[transition-state theory on r2SCAN+rVV10] bare W(110), reaction Si2Cl6 → Si(SiCl3)Cl2* + Cl* at a full inhibitor layer of butanethiol (bound by BuSH → C4H9* + S* + ½ H2; 2.7 per nm²), less one molecule per cell,, 1.48 nm² cell, gas at 10 Pa (remark: not checked against measurements; the product can fall back, so it assumes a further step that takes 1 s; with estimated vibrations): log10 of the site-normalised net rate (s⁻¹) at 250 °C, parallel reactions not considered = 4.1, log10 of the site-normalised net rate (s⁻¹) at 400 °C, parallel reactions not considered = 2.6, log10 of the site-normalised net rate (s⁻¹) at 550 °C, parallel reactions not considered = -0.5
[transition-state theory on optB88-vdW//r2SCAN+rVV10] amorphous HfO2 with 6.7 OH per nm², reaction C6H13S* → C6H12 + S* + H* at a full inhibitor layer of hexanethiol (bound by HexSH + OH* → C6H13S* + H2O; 4.2 per nm²), 1.19 nm² cell (remark: r2SCAN+rVV10 missed its lab check on layers' densities and losses; one patch of a glass that a learned potential made; the loss may only thin the layer; with estimated vibrations): log10 of the site-normalised net rate (s⁻¹) at 150 °C, parallel reactions not considered = -10.6, log10 of the site-normalised net rate (s⁻¹) at 250 °C, parallel reactions not considered = -6.1, log10 of the site-normalised net rate (s⁻¹) at 350 °C, parallel reactions not considered = -3.0, log10 of the site-normalised net rate (s⁻¹) at 450 °C, parallel reactions not considered = -0.8
[transition-state theory on optB88-vdW//r2SCAN+rVV10] bare (0001) face of ruthenium, reaction SiH2(NEt2)2 → SiH(NEt2)2* + H* (SiH2(NEt2)2 = bis(diethylamino)silane) at a full inhibitor layer of aniline (bound by aniline → C6H6N* + ½ H2; 1.9 per nm²), less one molecule per cell,, at a gas pressure of 10 Pa, in a 1.57 nm² simulation cell (remark: not checked against measurements; from a constrained structure, not a true saddle; with estimated vibrations): log10 of the site-normalised net rate (s⁻¹) at 150 °C, parallel reactions not considered = 4.3, log10 of the site-normalised net rate (s⁻¹) at 250 °C, parallel reactions not considered = 4.2, log10 of the site-normalised net rate (s⁻¹) at 350 °C, parallel reactions not considered = 4.2
[transition-state theory on optB88-vdW//r2SCAN+rVV10] methylated a-SiO₂ representing SiOCH, with surface densities of 2.8 nm⁻² for Si-CH₃ and 1.4 nm⁻² for OH, reaction C5HF6O2* + H2 → Hhfac + H* at a full inhibitor layer of hexafluoroacetylacetone (enol) (bound by Hhfac + OH* → C5HO2F6* + H2O; 0.7 per nm²), at a gas pressure of 10 Pa, in a 1.45 nm² simulation cell (remark: r2SCAN+rVV10 missed its lab check on layers' densities and losses; one patch of a glass that a learned potential made; the slab may have a lower form): log10 of the site-normalised net rate (s⁻¹) at 150 °C, parallel reactions not considered = -19.3, log10 of the site-normalised net rate (s⁻¹) at 250 °C, parallel reactions not considered = -15.3, log10 of the site-normalised net rate (s⁻¹) at 350 °C, parallel reactions not considered = -12.6, log10 of the site-normalised net rate (s⁻¹) at 450 °C, parallel reactions not considered = -10.6
[transition-state theory on r2SCAN+rVV10] pristine TiN(100), reaction [C5H4N]* + MoCl5 → Cl* + [C5H4N]MoCl4* at a full inhibitor layer of pyridine (bound by pyridine → C5H4N* + ½ H2; 4.5 per nm²), at a gas pressure of 10 Pa, in a 1.78 nm² simulation cell (remark: not checked against measurements; a structure isn't fully relaxed; each molecule is taken to wait as the bound ion; from a constrained structure, not a true saddle; its electronic state is in doubt; the adsorbed precursor is ionized, so this holds only at about one per cell; the final products' energy is unknown; with estimated vibrations): log10 of the site-normalised net rate (s⁻¹) at 250 °C, parallel reactions not considered = -24.3, log10 of the site-normalised net rate (s⁻¹) at 400 °C, parallel reactions not considered = -16.4, log10 of the site-normalised net rate (s⁻¹) at 550 °C, parallel reactions not considered = -11.3
[transition-state theory on HSE06-D3(BJ)//r2SCAN+rVV10] a-Al₂O₃ (7.2 OH/nm²) after the reaction O-H* + Ru(tmm)(CO)₃ → O-Ru(CO)₃(tmm·H)*, reaction Ru(CO)3(tmm·H)* + H2 → RuH(CO)3* + tmm·H2, at a gas pressure of 10 Pa, in a 1.11 nm² simulation cell (remark: not checked against measurements; one patch of a glass that a learned potential made; the precursor's own reaction is doubtful; the slab has a lower form): log10 of the site-normalised net rate (s⁻¹) at 150 °C, parallel reactions not considered = -11.6, log10 of the site-normalised net rate (s⁻¹) at 250 °C, parallel reactions not considered = -8.8, log10 of the site-normalised net rate (s⁻¹) at 350 °C, parallel reactions not considered = -6.8, log10 of the site-normalised net rate (s⁻¹) at 450 °C, parallel reactions not considered = -5.4
[transition-state theory on rev-vdW-DF2//r2SCAN+rVV10] amorphous Si₃N₄ film surface with NH₂ and NH site densities of 4.3 and 4.3 nm⁻², respectively, reaction [C4H11N]* + HfCl4 → [C4H11N]·HfCl4* at a full inhibitor layer of butylamine (bound by BuNH2 → C4H11N*; 1.7 per nm²), at a gas pressure of 10 Pa, in a 1.16 nm² simulation cell (remark: not checked against measurements; an unconfirmed saddle; its edge-sharing tetrahedra may be unusually reactive; one patch of a glass that a learned potential made; the product can fall back, so it assumes a further step that takes 1 s; the reference layer relaxed to a lower form; the separated products may be too high; the slab has a lower form; with estimated vibrations): log10 of the site-normalised net rate (s⁻¹) at 150 °C, parallel reactions not considered = -8.9, log10 of the site-normalised net rate (s⁻¹) at 250 °C, parallel reactions not considered = -7.2, log10 of the site-normalised net rate (s⁻¹) at 350 °C, parallel reactions not considered = -6.0
[transition-state theory on rev-vdW-DF2//r2SCAN+rVV10] bare (111) face of copper, reaction FC6H4NH2 → C6H5FN* + H* (by C-H scission), at a gas pressure of 10 Pa, in a 0.88 nm² simulation cell (remark: this method missed its lab check on sticking probabilities; assumes that the H is carried off): log10 of the site-normalised net rate (s⁻¹) at 150 °C, parallel reactions not considered = -6.5, log10 of the site-normalised net rate (s⁻¹) at 250 °C, parallel reactions not considered = -5.4, log10 of the site-normalised net rate (s⁻¹) at 350 °C, parallel reactions not considered = -4.6, log10 of the site-normalised net rate (s⁻¹) at 450 °C, parallel reactions not considered = -4.0
[transition-state theory on optB88-vdW//r2SCAN+rVV10] bare (0001) face of cobalt, reaction HfCl4 → HfCl3* + Cl* at a full inhibitor layer of butanethiol (bound by BuSH → C4H9S* + ½ H2; 6.1 per nm²), less one molecule per cell,, at a gas pressure of 10 Pa, in a 1.47 nm² simulation cell (remark: not checked against measurements; from a constrained structure, not a true saddle; the product can fall back, so it assumes a further step that takes 1 s; the top may be a constrained point on the way into the layer; with estimated vibrations): log10 of the site-normalised net rate (s⁻¹) at 150 °C, parallel reactions not considered = -10.0, log10 of the site-normalised net rate (s⁻¹) at 250 °C, parallel reactions not considered = -10.5, log10 of the site-normalised net rate (s⁻¹) at 350 °C, parallel reactions not considered = -10.8
[transition-state theory on r2SCAN+rVV10] bare Mo(110), reaction [CH2O]* + Mo(cht)(CO)3 → [CH2O]Mo(cht)(CO)2* + CO (Mo(cht)(CO)3 = tricarbonyl(cycloheptatriene)molybdenum) at a full inhibitor layer of trimethoxy(propyl)silane (bound by Si(nPr)(OMe)3 → SiC5H13O2* + CH2O* + ½ H2; 2.0 per nm²), 1.54 nm² cell, gas at 10 Pa (remark: not checked against measurements; a spectator ligand has slipped on or left its metal; no saddle was found; the products lie above the transition state; with estimated vibrations): log10 of the site-normalised net rate (s⁻¹) at 150 °C, parallel reactions not considered = -28.4, log10 of the site-normalised net rate (s⁻¹) at 250 °C, parallel reactions not considered = -22.9, log10 of the site-normalised net rate (s⁻¹) at 350 °C, parallel reactions not considered = -19.1
[transition-state theory on ωB97M-V//r2SCAN+rVV10] a-Ta₂O₅ slab with 4.7 surface OH per nm², reaction O-[C5H13O2Si]* + Ru(EtCp)2 → O-Ru(EtCp)* + [C5H13O2Si]EtCp (Ru(EtCp)2 = bis(ethylcyclopentadienyl)ruthenium) at a full inhibitor layer of trimethoxy(propyl)silane (bound by Si(nPr)(OMe)3 + H* → SiC5H13O2* + CH4O; 1.6 per nm²), less one molecule per cell,, at a gas pressure of 10 Pa, in a 1.27 nm² simulation cell (remark: not checked against measurements; from a constrained structure, not a true saddle; one patch of a glass that a learned potential made; the final products' energy is unknown; the slab has a lower form; with estimated vibrations): log10 of the site-normalised net rate (s⁻¹) at 150 °C, parallel reactions not considered = -57.1, log10 of the site-normalised net rate (s⁻¹) at 250 °C, parallel reactions not considered = -46.6, log10 of the site-normalised net rate (s⁻¹) at 350 °C, parallel reactions not considered = -39.5